Computed values

a 6-atom Mg cluster on bare monoclinic HfO2(-111), lowest form found, unreacted with the surface; r²SCAN+rVV10 (remark: this method missed its lab check; a larger cell may hold a lower, longer shape); energy per atom relative to the bulk metal: 0.52 eV; mean adsorption energy per atom relative to free atoms (positive = exothermic): 1.30 eV; energy cost of dividing into two surface-bound clusters with 4 and 2 atoms: 0.64 eV; energy cost of dividing into two surface-bound clusters with 3 and 3 atoms: 0.24 eV